Relaxed structures from a DFT study of the reaction O-H* + ZrBr4 → O-ZrBr3* + HBr (first ligand exchange) on hydroxylated α-Al2O3(0001), with 15.3 bridging OH per nm²

They can include metastable forms, forms that only their symmetry keeps from distorting, and reference structures, such as a clean host or a free molecule. Many lattices were held, and may come from another functional. Learned potentials proposed many of the starting structures, and made any amorphous part.

A slab (49 Al, 3 Br, 20 H, 84 O and 1 Zr atoms), relaxed in r2SCAN+rVV10 with the first 35 atoms held:
157
Lattice="12.5758 0 0 -6.2879 10.891 0 0 0 25" pbc="T T F"
Al 0.001 0 6
Al 8.085 1.556 6
Al 3.594 3.112 6
Al -0.897 4.668 6
Al 7.187 6.224 6
Al 2.696 7.78 6
Al -1.796 9.335 6
O 11.002 0.59 6.137
O 1.299 1.069 6.137
O 3.871 1.453 6.137
O 6.511 2.146 6.137
O 9.383 2.625 6.137
O -0.621 3.009 6.137
O 2.019 3.702 6.137
O 4.892 4.181 6.137
O 7.464 4.565 6.137
O -2.472 5.258 6.137
O 0.401 5.737 6.137
O 2.972 6.121 6.137
O 5.612 6.814 6.137
O -4.091 7.293 6.137
O -1.519 7.677 6.137
O 1.121 8.369 6.137
O 3.994 8.848 6.137
O 6.565 9.233 6.137
O -3.37 9.925 6.137
O -0.498 10.404 6.137
O 2.074 10.789 6.137
Al 5.391 1.038 7.002
Al 0.899 2.594 7.002
Al 8.984 4.149 7.002
Al 4.492 5.705 7.002
Al 0.001 7.261 7.002
Al -4.491 8.817 7.002
Al 3.594 10.373 7.002
Al 2.695 0.517 7.278
Al 10.779 2.075 7.279
Al 6.291 3.63 7.278
Al 1.796 5.187 7.275
Al -2.695 6.742 7.278
Al 5.393 8.299 7.279
Al 0.9 9.857 7.278
O 4.28 0.067 8.282
O 6.788 0.558 8.28
O 9.6 0.932 8.276
O -0.213 1.624 8.28
O 2.297 2.116 8.273
O 5.11 2.488 8.277
O 7.869 3.176 8.28
O 10.381 3.666 8.275
O 0.614 4.048 8.281
O 3.377 4.734 8.278
O 5.887 5.224 8.275
O 8.699 5.596 8.276
O -1.115 6.293 8.277
O 1.398 6.786 8.277
O 4.206 7.153 8.274
O 6.972 7.846 8.273
O -3.091 8.338 8.274
O -0.283 8.713 8.281
O 2.478 9.404 8.278
O 4.993 9.897 8.275
O -4.771 10.267 8.273
Al 3.6 3.106 9.134
Al 2.698 7.786 9.141
Al 8.089 1.556 9.156
Al -0.911 4.665 9.153
Al 7.188 6.223 9.151
Al -1.802 9.336 9.153
Al -6.281 10.888 9.155
Al 5.394 1.032 9.614
Al 0.891 2.582 9.605
Al 8.975 4.146 9.616
Al 4.502 5.707 9.6
Al -0.011 7.281 9.596
Al -4.491 8.816 9.606
Al 3.603 10.382 9.609
O 5.803 6.707 10.443
O 8.294 7.179 10.449
O 3.822 8.739 10.445
O 8.367 0.126 10.456
O 11.194 0.485 10.463
O 1.12 0.957 10.456
O 3.867 1.673 10.456
O 6.693 2.031 10.471
O 9.201 2.52 10.47
O -0.602 3.245 10.476
O 2.204 3.596 10.45
O 4.69 4.075 10.472
O 7.448 4.783 10.459
O -2.282 5.134 10.458
O 0.203 5.656 10.453
O 2.966 6.342 10.453
O -1.524 7.898 10.465
O 1.311 8.251 10.477
O 6.572 9.46 10.455
O -3.179 9.811 10.458
O -0.673 10.285 10.475
Al 1.77 5.194 11.256
Al 2.7 0.504 11.402
Al 10.791 2.079 11.406
Al 6.289 3.627 11.409
Al -2.724 6.72 11.374
Al 5.421 8.305 11.394
Al 0.924 9.859 11.379
Al 12.562 0.02 11.727
Al 8.068 1.58 11.729
Al 3.577 3.106 11.69
Al -0.886 4.688 11.744
Al 7.147 6.237 11.721
Al 2.751 7.822 11.709
Al -1.81 9.336 11.718
O 8.674 5.743 12.546
O 4.261 7.322 12.514
O 6.936 0.426 12.6
O 9.606 1.109 12.572
O -0.418 1.538 12.62
O 2.425 2.022 12.554
O 5.092 2.673 12.573
O 7.645 3.094 12.626
O -2.001 3.555 12.62
O 0.681 4.391 12.644
O 3.154 4.695 12.611
O 5.985 5.123 12.57
H 3.951 5.274 12.648
O -1.413 6.184 12.6
O 6.779 7.768 12.607
O -2.963 8.221 12.577
H 7.543 8.37 12.64
O -0.255 8.808 12.603
O 2.285 9.326 12.597
O 5.136 9.783 12.581
O -4.761 10.448 12.57
O -2.209 10.855 12.618
H 4.818 0.594 12.666
H 0.348 2.131 12.692
H 8.378 3.733 12.671
O 1.639 6.72 12.689
H 3.032 9.95 12.659
H -0.842 6.916 12.847
H 0.85 7.292 12.772
H 7.306 0.173 13.451
H 9.78 1.339 13.486
H 2.586 1.856 13.49
H 5.256 2.862 13.499
H -1.639 3.298 13.475
H 6.197 4.949 13.492
H 8.89 5.919 13.462
H 4.393 7.315 13.469
H -2.724 7.996 13.48
H -0.148 9.145 13.499
H 5.425 9.504 13.454
H -4.605 10.674 13.489
Zr 1.662 5.042 14.238
Br 3.856 5.896 15.441
Br 0.029 6.522 15.541
Br 1.466 2.862 15.59

A slab (49 Al, 3 Br, 20 H, 84 O and 1 Zr atoms), relaxed in r2SCAN+rVV10 with the first 35 atoms held:
157
Lattice="12.5758 0 0 -6.2879 10.891 0 0 0 25" pbc="T T F"
Al 0.001 0 6
Al 8.085 1.556 6
Al 3.594 3.112 6
Al -0.897 4.668 6
Al 7.187 6.224 6
Al 2.696 7.78 6
Al -1.796 9.335 6
O 11.002 0.59 6.137
O 1.299 1.069 6.137
O 3.871 1.453 6.137
O 6.511 2.146 6.137
O 9.383 2.625 6.137
O -0.621 3.009 6.137
O 2.019 3.702 6.137
O 4.892 4.181 6.137
O 7.464 4.565 6.137
O -2.472 5.258 6.137
O 0.401 5.737 6.137
O 2.972 6.121 6.137
O 5.612 6.814 6.137
O -4.091 7.293 6.137
O -1.519 7.677 6.137
O 1.121 8.369 6.137
O 3.994 8.848 6.137
O 6.565 9.233 6.137
O -3.37 9.925 6.137
O -0.498 10.404 6.137
O 2.074 10.789 6.137
Al 5.391 1.038 7.002
Al 0.899 2.594 7.002
Al 8.984 4.149 7.002
Al 4.492 5.705 7.002
Al 0.001 7.261 7.002
Al -4.491 8.817 7.002
Al 3.594 10.373 7.002
Al 2.695 0.516 7.28
Al 10.778 2.072 7.28
Al 6.292 3.629 7.277
Al 1.798 5.19 7.273
Al -2.695 6.744 7.278
Al 5.392 8.299 7.278
Al 0.899 9.856 7.279
O 4.274 0.07 8.284
O 6.785 0.559 8.279
O 9.599 0.932 8.28
O -0.215 1.623 8.283
O 2.294 2.116 8.281
O 5.107 2.488 8.279
O 7.872 3.175 8.281
O 10.385 3.665 8.278
O 0.615 4.042 8.28
O 3.379 4.731 8.275
O 5.892 5.222 8.275
O 8.703 5.595 8.276
O -1.115 6.292 8.272
O 1.4 6.784 8.273
O 4.212 7.154 8.269
O 6.975 7.844 8.275
O -3.094 8.34 8.274
O -0.286 8.714 8.277
O 2.478 9.406 8.274
O 4.991 9.895 8.276
O -4.776 10.269 8.277
Al 3.599 3.11 9.136
Al -0.904 4.67 9.137
Al 2.701 7.79 9.147
Al 8.086 1.551 9.16
Al 7.196 6.222 9.151
Al -1.802 9.335 9.159
Al 6.286 10.885 9.155
Al 5.389 1.033 9.615
Al 0.891 2.58 9.602
Al 8.98 4.141 9.614
Al 4.514 5.709 9.591
Al -0.01 7.284 9.598
Al -4.493 8.813 9.609
Al 3.588 10.374 9.617
O 0.208 5.634 10.434
O 2.987 6.346 10.423
O 5.813 6.698 10.442
O 8.354 0.122 10.462
O 11.187 0.478 10.471
O 1.104 0.96 10.47
O 3.853 1.683 10.465
O 6.69 2.035 10.468
O 9.202 2.518 10.475
O -0.6 3.227 10.492
O 2.202 3.609 10.462
O 4.697 4.078 10.47
O 7.462 4.783 10.461
O -2.279 5.134 10.455
O 8.306 7.18 10.458
O -1.53 7.901 10.452
O 1.309 8.252 10.459
O 3.803 8.737 10.451
O 6.56 9.45 10.456
O -3.191 9.812 10.466
O -0.69 10.294 10.47
Al 1.807 5.245 11.241
Al 2.68 0.51 11.39
Al 10.781 2.064 11.418
Al 6.298 3.626 11.403
Al -2.691 6.737 11.385
Al 5.389 8.277 11.385
Al 0.898 9.85 11.403
Al 8.057 1.572 11.734
Al 3.592 3.119 11.695
Al -0.908 4.683 11.7
Al 7.173 6.236 11.718
Al 2.674 7.796 11.734
Al -1.821 9.361 11.737
Al 6.25 10.866 11.725
O 4.23 7.303 12.501
O -0.275 8.867 12.549
O 4.037 0.006 12.613
O 6.919 0.442 12.595
O 9.593 1.106 12.57
O 2.362 2.078 12.57
O 5.099 2.657 12.571
O 7.65 3.097 12.625
H 1.057 3.398 12.631
O -1.981 3.555 12.621
O 0.715 4.316 12.613
O 6.012 5.119 12.576
H 3.996 5.244 12.637
O 8.715 5.753 12.556
O -1.297 6.201 12.581
O 1.606 6.604 12.602
H -0.599 6.878 12.615
O 6.768 7.751 12.611
O -2.935 8.213 12.609
O 2.26 9.308 12.622
O 5.115 9.741 12.581
O -4.771 10.451 12.564
H 4.795 0.614 12.666
O -0.485 1.444 12.677
H 8.387 3.73 12.666
O 3.203 4.659 12.653
H 7.523 8.363 12.651
H 3.022 9.912 12.669
H 0.301 1.901 12.984
H 4.402 7.341 13.448
H 7.227 0.165 13.462
H 9.779 1.289 13.491
H 2.584 1.908 13.495
H 5.262 2.861 13.493
H -1.667 3.336 13.503
H 6.262 4.921 13.482
H 8.883 5.979 13.473
H -2.577 7.953 13.464
H -0.059 8.887 13.486
H 5.403 9.469 13.457
H -4.568 10.587 13.49
Zr 1.739 5.513 14.228
Br 1.338 3.213 15.464
Br 3.887 6.138 15.511
Br 0.126 6.968 15.585

A slab (49 Al, 3 Br, 20 H, 84 O and 1 Zr atoms), relaxed in r2SCAN+rVV10 with the first 35 atoms held:
157
Lattice="12.5758 0 0 -6.2879 10.891 0 0 0 25" pbc="T T F"
Al 0.001 0 6
Al 8.085 1.556 6
Al 3.594 3.112 6
Al -0.897 4.668 6
Al 7.187 6.224 6
Al 2.696 7.78 6
Al -1.796 9.335 6
O 11.002 0.59 6.137
O 1.299 1.069 6.137
O 3.871 1.453 6.137
O 6.511 2.146 6.137
O 9.383 2.625 6.137
O -0.621 3.009 6.137
O 2.019 3.702 6.137
O 4.892 4.181 6.137
O 7.464 4.565 6.137
O -2.472 5.258 6.137
O 0.401 5.737 6.137
O 2.972 6.121 6.137
O 5.612 6.814 6.137
O -4.091 7.293 6.137
O -1.519 7.677 6.137
O 1.121 8.369 6.137
O 3.994 8.848 6.137
O 6.565 9.233 6.137
O -3.37 9.925 6.137
O -0.498 10.404 6.137
O 2.074 10.788 6.137
Al 5.39 1.038 7.002
Al 0.899 2.594 7.002
Al 8.984 4.149 7.002
Al 4.492 5.705 7.002
Al 0.001 7.261 7.002
Al -4.49 8.817 7.002
Al 3.594 10.373 7.002
Al 2.695 0.517 7.279
Al 10.779 2.075 7.28
Al 6.291 3.63 7.279
Al 1.796 5.187 7.276
Al -2.695 6.742 7.279
Al 5.393 8.3 7.279
Al 0.899 9.857 7.278
O 4.28 0.067 8.282
O 6.788 0.558 8.28
O 9.599 0.933 8.277
O -0.213 1.625 8.281
O 2.297 2.116 8.273
O 5.11 2.488 8.277
O 7.869 3.176 8.281
O 10.381 3.666 8.276
O 0.614 4.048 8.282
O 3.377 4.734 8.279
O 5.887 5.224 8.275
O 8.699 5.596 8.276
O -1.115 6.292 8.278
O 1.398 6.786 8.278
O 4.206 7.153 8.274
O 6.972 7.846 8.273
O -3.092 8.338 8.274
O -0.284 8.713 8.281
O 2.477 9.404 8.278
O 4.993 9.897 8.275
O -4.772 10.267 8.273
Al 3.6 3.106 9.135
Al 2.697 7.787 9.141
Al 8.089 1.556 9.157
Al -0.911 4.665 9.154
Al 7.188 6.223 9.151
Al -1.802 9.336 9.153
Al -6.281 10.889 9.155
Al 5.394 1.032 9.614
Al 0.891 2.582 9.606
Al 8.975 4.146 9.616
Al 4.502 5.707 9.601
Al -0.012 7.281 9.596
Al -4.492 8.816 9.607
Al 3.602 10.383 9.609
O 5.803 6.707 10.443
O 8.294 7.179 10.449
O 3.821 8.739 10.444
O 8.367 0.126 10.457
O 11.193 0.485 10.463
O 1.12 0.957 10.456
O 3.867 1.673 10.456
O 6.693 2.031 10.472
O 9.201 2.52 10.471
O -0.602 3.245 10.478
O 2.204 3.597 10.45
O 4.689 4.075 10.472
O 7.448 4.783 10.459
O -2.282 5.134 10.458
O 0.203 5.656 10.454
O 2.965 6.342 10.453
O -1.524 7.898 10.465
O 1.311 8.251 10.478
O 6.572 9.461 10.456
O -3.18 9.81 10.459
O -0.673 10.285 10.475
Al 1.77 5.194 11.258
Al 2.7 0.504 11.403
Al 10.791 2.08 11.407
Al 6.288 3.627 11.409
Al -2.725 6.72 11.374
Al 5.42 8.305 11.394
Al 0.924 9.859 11.38
Al 12.561 0.021 11.727
Al 8.068 1.58 11.729
Al 3.576 3.105 11.69
Al -0.886 4.688 11.746
Al 7.146 6.238 11.721
Al 2.75 7.822 11.709
Al -1.81 9.335 11.718
O 8.673 5.743 12.546
O 4.261 7.323 12.513
O 6.936 0.426 12.601
O 9.606 1.109 12.572
O -0.418 1.538 12.621
O 2.425 2.021 12.553
O 5.091 2.674 12.574
O 7.645 3.094 12.626
O -2.002 3.556 12.62
O 0.681 4.391 12.648
O 3.155 4.695 12.613
O 5.984 5.123 12.571
H 3.954 5.272 12.648
O -1.413 6.184 12.6
O 6.777 7.767 12.608
O -2.963 8.22 12.578
H 7.541 8.37 12.641
O -0.255 8.808 12.605
O 2.285 9.327 12.597
O 5.135 9.784 12.581
O -4.762 10.446 12.57
O -2.209 10.855 12.618
H 4.817 0.595 12.666
H 0.349 2.131 12.69
H 8.378 3.733 12.671
O 1.64 6.72 12.691
H 3.032 9.949 12.659
H -0.843 6.918 12.846
H 0.85 7.292 12.773
H 7.305 0.174 13.452
H 9.781 1.337 13.486
H 2.579 1.86 13.491
H 5.254 2.86 13.501
H -1.643 3.3 13.476
H 6.2 4.948 13.492
H 8.889 5.919 13.462
H 4.393 7.316 13.468
H -2.726 7.997 13.481
H -0.149 9.149 13.499
H 5.424 9.504 13.454
H -4.604 10.673 13.489
Zr 1.665 5.043 14.24
Br 3.852 5.928 15.436
Br 0.006 6.489 15.547
Br 1.532 2.862 15.597

A slab (49 Al, 3 Br, 20 H, 84 O and 1 Zr atoms), relaxed in r2SCAN+rVV10 with the first 35 atoms held:
157
Lattice="12.5758 0 0 -6.2879 10.891 0 0 0 25" pbc="T T F"
Al 0.001 0 6
Al 8.085 1.556 6
Al 3.594 3.112 6
Al -0.897 4.668 6
Al 7.187 6.224 6
Al 2.696 7.78 6
Al -1.796 9.335 6
O 11.002 0.59 6.137
O 1.299 1.069 6.137
O 3.871 1.453 6.137
O 6.511 2.146 6.137
O 9.383 2.625 6.137
O -0.621 3.009 6.137
O 2.019 3.702 6.137
O 4.892 4.181 6.137
O 7.464 4.565 6.137
O -2.472 5.258 6.137
O 0.401 5.737 6.137
O 2.972 6.121 6.137
O 5.612 6.814 6.137
O -4.091 7.293 6.137
O -1.519 7.677 6.137
O 1.121 8.369 6.137
O 3.994 8.848 6.137
O 6.565 9.233 6.137
O -3.37 9.925 6.137
O -0.498 10.404 6.137
O 2.074 10.788 6.137
Al 5.39 1.038 7.002
Al 0.899 2.594 7.002
Al 8.984 4.149 7.002
Al 4.492 5.705 7.002
Al 0.001 7.261 7.002
Al -4.49 8.817 7.002
Al 3.594 10.373 7.002
Al 2.694 0.521 7.28
Al 10.781 2.075 7.28
Al 6.288 3.631 7.278
Al 1.797 5.184 7.28
Al -2.695 6.74 7.279
Al 5.394 8.299 7.277
Al 0.898 9.856 7.275
O 4.28 0.066 8.282
O 6.788 0.555 8.281
O 9.599 0.93 8.276
O -0.214 1.624 8.28
O 2.296 2.117 8.277
O 5.105 2.486 8.276
O 7.871 3.177 8.276
O 10.383 3.668 8.273
O 0.614 4.047 8.278
O 3.375 4.736 8.28
O 5.887 5.225 8.272
O 8.698 5.598 8.273
O -1.112 6.294 8.282
O 1.396 6.79 8.279
O 4.208 7.154 8.274
O 6.973 7.846 8.275
O -3.089 8.335 8.277
O -0.282 8.712 8.282
O 2.476 9.403 8.274
O 4.993 9.896 8.277
O -4.772 10.266 8.276
Al 8.087 1.558 9.149
Al 7.185 6.219 9.15
Al 2.7 7.784 9.121
Al -1.799 9.333 9.142
Al 0.008 0.003 9.157
Al 3.592 3.111 9.157
Al -0.899 4.666 9.151
Al 5.386 1.045 9.61
Al 0.898 2.594 9.616
Al 8.978 4.145 9.607
Al 4.49 5.699 9.609
Al 0 7.261 9.608
Al -4.497 8.814 9.606
Al 3.607 10.38 9.601
O -2.289 5.138 10.447
O 2.941 6.342 10.447
O 5.803 6.701 10.444
O 3.803 8.742 10.446
O 8.377 0.116 10.457
O 11.193 0.478 10.465
O 1.115 0.959 10.462
O 3.868 1.675 10.461
O 6.703 2.034 10.452
O 9.203 2.513 10.463
O -0.618 3.234 10.469
O 2.196 3.594 10.471
O 4.703 4.071 10.458
O 7.459 4.784 10.456
O 0.217 5.644 10.473
O 8.3 7.182 10.453
O -1.507 7.902 10.482
O 1.293 8.282 10.49
O 6.564 9.457 10.457
O -3.182 9.809 10.455
O -0.682 10.284 10.474
Al 0.911 9.895 11.341
Al 2.695 0.519 11.394
Al 10.788 2.064 11.405
Al 6.287 3.626 11.394
Al 1.785 5.188 11.424
Al -2.712 6.726 11.378
Al 5.412 8.296 11.391
Al 2.728 7.761 11.647
Al 12.556 0.013 11.734
Al 8.079 1.59 11.72
Al 3.566 3.145 11.728
Al -0.928 4.668 11.715
Al 7.159 6.236 11.72
Al -1.835 9.335 11.698
O 6.948 0.435 12.538
O 4.248 7.307 12.488
H 4.804 0.631 12.617
O 9.605 1.082 12.569
O -0.419 1.537 12.625
O 2.441 2.001 12.593
O 5.107 2.651 12.561
O 7.654 3.093 12.621
O 10.524 3.545 12.601
O 0.611 4.291 12.603
O 3.154 4.674 12.601
O 6.026 5.109 12.588
O 8.7 5.758 12.554
O -1.362 6.195 12.58
H -0.596 6.779 12.567
O 6.773 7.763 12.607
O -2.942 8.218 12.598
H 7.53 8.374 12.649
O 5.121 9.774 12.589
O -4.76 10.431 12.558
O -2.202 10.862 12.608
H 0.339 2.145 12.674
H 8.397 3.721 12.664
H 3.892 5.303 12.667
O 1.568 6.793 12.705
O 2.277 9.263 12.668
O -0.285 8.936 12.778
H 3.016 9.9 12.788
H 4.363 7.412 13.441
H -0.467 9.629 13.449
H 7.113 0.284 13.483
H 9.752 1.318 13.487
H 2.756 1.766 13.469
H 5.287 2.861 13.479
H -1.697 3.308 13.463
H 0.737 4.623 13.499
H 6.345 4.87 13.463
H 8.884 5.974 13.47
H -2.598 7.952 13.456
H 5.401 9.492 13.465
H -4.587 10.626 13.48
Zr 1.247 7.949 14.235
Br 0.494 10.179 15.547
Br -0.165 6.344 15.615
Br 3.449 7.815 15.561
